Calculated properties

OsNbSb [P6̄2m] was studied in r2SCAN meta-GGA, where its heat of formation equals 0.13 eV atom⁻¹. Zn₇Mg₃Te₂O₁₆ [C222₁] was studied in r2SCAN meta-GGA, where its computed energy gap equals 2.07 eV. BeSrGe [P6₃/mmc] was studied in r2SCAN meta-GGA, where its density equals 4.25 g cm⁻³, its energy above the convex hull of competing phases equals 30 meV/atom, its E_coh equals 3.61 eV atom⁻¹ and its DOS at E_F equals 0.20 per eV per atom. Pt₅SrGe₂ [Immm] was studied in r2SCAN meta-GGA, where its heat of formation equals -0.67 eV atom⁻¹. Within r2SCAN+rVV10, gallium antimonate [Pnc2] is found to have a magnetic moment per atom of 0.00 μB/atom. a Cr₂Si₉C₉P₄(112̄0) slab [R3m] (no spin) was studied in r2SCAN meta-GGA, where its surface energy γ equals 2.72 J m⁻². Within r2SCAN meta-GGA, a D022 Ga₃Hf(0 0 1) slab is found to have a surface energy γ of 1.60 J m⁻². Co₂KGe₂ [I4/mmm] was studied in r2SCAN meta-GGA, where its maximum on-site magnetic moment equals 0.73 μ_B, its spontaneous magnetization equals 0.00 T, its spin polarization ratio at the Fermi energy (absolute value) equals 0.00 % and its lowest energy among non-FM spin configurations, referenced to FM equals -5 meV per magnetic atom. Tl2InAlP4 [I-4] was studied in r2SCAN+rVV10, where its heat of formation equals -0.18 eV atom⁻¹. Within HSE06 hybrid DFT, Sr₄As₂S [I4̄2d] is found to have a computed E_g (direct) of 2.13 eV and a computed energy gap including spin-orbit interaction of 2.05 eV. Within r2SCAN+rVV10, BeRh₃Mg [Pm3̄m] is found to have a heat of formation of -0.06 eV atom⁻¹. niobium dioxide bromide [Pnma] was studied in r2SCAN+D4, where its magnetic moment per atom equals 0.00 μB/atom.